Computed values

- clean surface of InGaZnO4 in the amorphous phase, C atom (bonded to 2 H, O and C) of intact adsorbed EtOH, at a coverage of 0.86/nm²: r2SCAN ΔSCF on r2SCAN+rVV10 geometries (remark: not checked against measurements; one small patch, and a learned potential made the glass) core-level C 1s binding-energy shift (relative to C bonded to 2 H, O and C in gaseous EtOH) 0.36 eV, initial-state part of the C 1s shift (relative to C bonded to 2 H, O and C in gaseous EtOH) 1.59 eV, final-state (screening) part of the C 1s shift (relative to C bonded to 2 H, O and C in gaseous EtOH) -1.23 eV
- non-crystalline Si3N4 functionalized with NH2 at 4.3 groups/nm² and NH at 4.3 groups/nm², C atom (bonded to 3 H and N; one of 8 alike) of intact adsorbed Sn(NMe2)4, at a coverage of 0.86/nm²: HSE06 ΔSCF on r2SCAN+rVV10 geometries (remark: not checked against measurements; one small patch, and a learned potential made the glass; the surface is metastable, as it has a lower form; partly dissociated, with a bond stretched by over 18%; a bond of the surface opens) C 1s binding energy shift with respect to C bound to 3 H and one N in gas-phase TDMASn -0.85 eV
- clean (0001) surface of ruthenium, C atom (bonded to 3 H and C; C-C 1.52 Å; one of 2 alike) of intact adsorbed AlEt3, at a coverage of 0.99/nm²: PBEsol ΔSCF on r2SCAN+rVV10 geometries (remark: not checked against measurements; partly dissociated, with a bond stretched by over 18%) core-level C 1s binding-energy shift (relative to C bonded to 3 H and C in gaseous AlEt3, after adding the adsorbate-free surface's work function) -0.91 eV
- α-cristobalite SiO2(101) with 4.9 Q³ silanols/nm², C atom (in C10H24MoN3; bonded to 3 H and N; one of 2 alike) of the adsorbed product of the step O-H* + Mo(NtBu)2(NMe2)2 → O-Mo(NtBu)2(NMe2)* + HNMe2, at a coverage of 0.61/nm²: r2SCAN ΔSCF on r2SCAN+rVV10 geometries (remark: not checked against measurements; the product may have lower forms) core-level C 1s binding-energy shift (relative to C bonded to 3 H and N in gaseous Mo(NtBu)2(NMe2)2) 0.47 eV, initial-state part of the C 1s shift (relative to C bonded to 3 H and N in gaseous Mo(NtBu)2(NMe2)2) 0.97 eV, final-state (screening) part of the C 1s shift (relative to C bonded to 3 H and N in gaseous Mo(NtBu)2(NMe2)2) -0.50 eV
- aminated m-HfO2(001) (3.8 μ-NH2 nm⁻², 3.8 μ-OH nm⁻²), C atom (bonded to H and 2 C; one of 5 alike) of intact adsorbed aniline, at a coverage of 0.95/nm²: PBEsol ΔSCF on r2SCAN+rVV10 geometries (remark: not checked against measurements; the surface is metastable, as it has a lower form) core-level C 1s binding-energy shift (relative to C bonded to H and 2 C in gaseous aniline, 1.39 and 1.40 Å from its heavy neighbours) -0.50 eV
- clean (110) surface of NiAl, C atom (in CO; bonded to O, and to Ni of the surface) of reacted Cr(CO)6 (split into C5CrO5 (on Al and Ni) and CO (on Ni)), at a coverage of 1.08/nm²: RPBE ΔSCF on r2SCAN+rVV10 geometries (remark: not checked against measurements; other products may be lower) XPS chemical shift of C 1s vs. C bonded to O and Cr in the free Cr(CO)6 molecule, corrected by adding the adsorbate-free surface's work function -2.64 eV
- clean (110) surface of molybdenum, C atom (bonded to 2 H and 2 C) of intact adsorbed (2,4-dimethylpentadienyl)(ethylcyclopentadienyl)ruthenium, at a coverage of 0.89/nm²: RPBE ΔSCF on r2SCAN+rVV10 geometries (remark: not checked against measurements; partly dissociated, with a bond stretched by over 18%; the hole is probably overscreened in this small cell; a charge-transfer final state, so the main line may lie higher) core-level C 1s binding-energy shift (relative to C bonded to 2 H and 2 C in gaseous Ru(EtCp)(dmpd), after adding the adsorbate-free surface's work function) -0.23 eV
- bare (100)-oriented silicon surface with asymmetric dimers in a primitive (2×2) pattern, C atom (bonded to 2 H, C and S) of intact adsorbed EtSH, at a coverage of 0.85/nm²: r2SCAN ΔSCF on r2SCAN+rVV10 geometries (remark: not checked against measurements; at best metastable, as a reacted form is lower; less sure, as electrons probably drifted into a level that the hole pulls down) core-level C 1s binding-energy shift (relative to C bonded to 2 H, C and S in gaseous EtSH) -0.80 eV, final-state (screening) part of the C 1s shift (relative to C bonded to 2 H, C and S in gaseous EtSH) -2.26 eV
- Ir(111) with a quarter monolayer of O adsorbed at fcc hollows in a (2×2) pattern, C atom (in C6H14NSi; bonded to H, N and 2 C; one of 2 alike) of reacted SiH3(NiPr2) (split into C6H14NSi (on Ir and O), 2 × H (on Ir) and OH (with O from the slab, with no bond to the surface)), at a coverage of 0.98/nm²: RPBE ΔSCF on r2SCAN+rVV10 geometries (remark: not checked against measurements; other products may be lower) core-level C 1s binding-energy shift (relative to C bonded to H, N and 2 C in gaseous SiH3(NiPr2), after adding the adsorbate-free surface's work function) -1.14 eV
- (100) surface of Si0.5Ge0.5 with each dimer capped by OH at silicon and H at germanium, the groups alternating sides along the row, C atom (in C5H8O2; bonded to H and 2 C) of reacted acetylacetone (enol) (inserted into a surface Ge-Si bond), at a coverage of 0.82/nm²: r2SCAN ΔSCF on r2SCAN+rVV10 geometries (remark: not checked against measurements; one random arrangement of the alloy; other products may be lower) C 1s core-level shift with respect to the C bound to H and 2 C atoms in gaseous Hacac -1.61 eV, initial-state part of the C 1s shift (relative to C bonded to H and 2 C in gaseous Hacac) 0.12 eV, final-state (screening) part of the C 1s shift (relative to C bonded to H and 2 C in gaseous Hacac) -1.73 eV
- hydroxylated monoclinic ZrO2(-111), with 4.5 bridging OH per nm², C atom (bonded to 2 H, C and S) of intact adsorbed EtSH, coverage 0.75 per nm²: PBEsol ΔSCF on r2SCAN+rVV10 geometries (remark: not checked against measurements; at best metastable, as a reacted form is lower) core-level C 1s binding-energy shift (relative to C bonded to 2 H, C and S in gaseous EtSH) -1.20 eV
- bare AlN(10-10), C atom (in C2H6Al; bonded to 3 H and Al, and to Al of the surface) of reacted AlMe3 (split into C2H6Al (on Al and N) and CH3 (on Al)), coverage 1.08 per nm²: PBEsol ΔSCF on r2SCAN+rVV10 geometries (remark: not checked against measurements; other products may be lower) C 1s XPS chemical shift vs. gas-phase Al(CH3)3 (its C bonded to 3 H and Al) -0.49 eV
- nitrided SiO2/4H-SiC (polar faces), C atom (bonded to 1 C at 1.67 Å and 4 Si at 1.78 to 1.89 Å; 1.7 Å from the defect's centre; 1.7 Å into the 4H-SiC from the interface at the Si face (0001) of 4H-SiC) at a C dangling bond (backed by three Si, a C adatom over a second-layer C) (charge +1; at the interface at the Si face (0001) of 4H-SiC) in a stack: HSE06 ΔSCF (remark: atoms' shifts narrowly missed their lab check; one small model of the interface) C 1s binding energy shift with respect to the same atom without the defect 2.23 eV
- clean In2O3(111) (bixbyite, space group Ia-3), C atom (in C2H3O2; bonded to 2 O and C) of reacted acetic acid (split into C2H3O2 (on In) and H (on O)), at a coverage of 0.56/nm²: PBEsol ΔSCF on r2SCAN+rVV10 geometries (remark: not checked against measurements; other products may be lower; less sure, as electrons probably drifted into a level that the hole pulls down) ΔBE(C 1s) vs. C bonded to 2 O and C in AcOH(g) -1.45 eV
- clean (110) surface of RuAl, C atom (in C8H10O2Ru; bonded to 2 H, C and Ru; one of 2 alike) of reacted tricarbonyl(2,3-dimethylbutadiene)ruthenium (split into C8H10O2Ru (on Al and Ru) and CO (on Ru)), at a coverage of 1.00/nm²: r2SCAN ΔSCF on r2SCAN+rVV10 geometries (remark: not checked against measurements; other products may be lower; a charge-transfer final state, so the main line may lie higher) core-level C 1s binding-energy shift (relative to C bonded to 2 H, C and Ru in gaseous Ru(dmbd)(CO)3, after adding the adsorbate-free surface's work function) -1.74 eV, final-state (screening) part of the C 1s shift (relative to C bonded to 2 H, C and Ru in gaseous Ru(dmbd)(CO)3, after adding the adsorbate-free surface's work function) -2.08 eV
- cubic diamond (C), C_i–Mg_C, charge -2, atom: C with 4 C at 1.33 to 1.52 Å, part of the defect: r2SCAN ΔSCF (remark: such values missed their lab check) C 1s core-electron binding energy shift (ΔCEBE) relative to the pristine lattice -2.68 eV, initial-state contribution to the C 1s core-level shift relative to the perfect crystal -2.87 eV, final-state term of the C 1s CLS (referenced to the defect-free bulk) 0.19 eV